Crystal, Space group, Case, Theory, Result
Pd2Pt4Si3, C2/m, -, r2SCAN, mean atomic volume 15.4 Å^3/atom
"GeHMe2(N1CCC1), 110 °C", -, -, B3LYP-D3(BJ) saddle energies with OrbMol vibrations in transition-state theory and a hole-coating simulation, "log₁₀ of the exposure P·t required to coat the hole, in Pa·s 2.45"
Sr2ZnF6, P21/c, -, PBEsol, mean atomic volume 14.2 Å^3/atom
Bi2O2Te, I4/mmm, -, HSE06, calculated electronic band gap 0.30 eV
LaThAl₄, No. 191, -, r2SCAN, density 5.41 g cm⁻³; energy relative to competing phases 13 meV/atom; cohesion energy 4.55 eV atom⁻¹; D(EF) 0.44 per eV per atom
Cd₃ZnS₄, No. 121, (110) surface plane, r²SCAN+rVV10, semilocal IP 6.30 eV; semi-local DFT electron affinity (EA) 4.54 eV
LiSrF3, Pm-3m, -, r2SCAN, density 4.53 g cm⁻³; cohesion energy 4.97 eV atom⁻¹
lithium aluminum disulfide, No. 156, -, r2SCAN, ΔHf -1.32 eV atom⁻¹
Ni₃GeTe₂, No. 194, -, r²SCAN+rVV10, mean atomic volume 18.1 Å^3/atom
Cs₃TlV₂O₆F₂, No. 164, -, BEEF-vdW, mean atomic volume 23.6 Å^3/atom
UAl3Si, Cmmm, (010) surface, RPBE, DFT-RPBE adsorption energy Ead of molecularly adsorbed H₂O -0.24 eV
SrYAsS, No. 160, -, r2SCAN, mean atomic volume 26.3 Å^3/atom
LiAgI2, R-3m, -, HSE06, calculated electronic band gap 3.34 eV
"BAs (dopant: Be, doping density: 10^19.3/cm³, growth: 900 °C at anion share 1)", -, -, VASP (PBEsol with hybrid band edges), base-10 logarithm of the hole concentration per cm³ 19.30; acceptor binding energy 0.0474 eV; dopant supersaturation 0.0375 eV
Na3NO4, P-421c, -, r2SCAN, density 2.79 g cm⁻³; cohesion energy 3.54 eV atom⁻¹
"Si: the Si(001) surface with 1 C, 2 O and 3 H added, structure 994d66", -, -, our DFT code (PBEsol), energy difference ΔE with respect to the starting configuration -0.50 eV